Calculated properties

Q: What does r²SCAN+rVV10 give for CsK4Br5 [Pmmn]?
A: The ΔEf is -1.98 eV/atom.

Task: estimate the PBE result for LiCo6Ge2Si2P2 [P6/mmm].
Answer: ΔEf -0.45 eV/atom

Q: What does r2SCAN give for Rb2PdH2 [I4/mmm]?
A: The ΔEf is -0.29 eV/atom.

Task: estimate the r2SCAN result for In4PbBi5 [P3m1].
Answer: ΔEf -0.04 eV/atom

Task: estimate the r²SCANh result for Cd3BeS4 [Pm].
Answer: ΔEf -0.87 eV/atom

Task: estimate the r2SCAN result for trirutile Cr2WO6.
Answer: ΔEf -2.40 eV/atom

Q: What does r2SCAN give for Na4Ba3N [P63/m]?
A: The ΔEf is -0.24 eV/atom.

Task: estimate the r2SCAN result for Ni2HgBi2Sb [P63/mmc] (NM calculation).
Answer: ΔEf -0.05 eV/atom

Q: What does r2SCAN give for Y3Hg2Ga4 [P-62m]?
A: The ΔEf is -0.63 eV/atom.

Task: estimate the r²SCAN+rVV10 result for AgTcF7 [P-1].
Answer: ΔEf -1.96 eV/atom

Q: What does r²SCAN0 give for NaLi3Cl4 [Pm-3m]?
A: The ΔEf is -2.08 eV/atom.

Task: estimate the r2SCAN result for Li3RhH4 [Cmcm].
Answer: ΔEf -0.47 eV/atom

Task: estimate the r2SCAN result for LiPrTiO4 [P4/nmm].
Answer: ΔEf -3.29 eV/atom

Task: estimate the PBE result for AgAuF8 [C2/m].
Answer: ΔEf -0.89 eV/atom

Q: What does PBE give for ceria (cerium dioxide) (NM calculation)?
A: The ΔEf is -3.43 eV/atom.
Experiment gives CeO2 (Fm-3m) a formation enthalpy of -1084 kJ/mol (298 K).

Q: What does r²SCAN+U give for Ni2CrF6 [P42/mnm]?
A: The ΔEf is -2.41 eV/atom.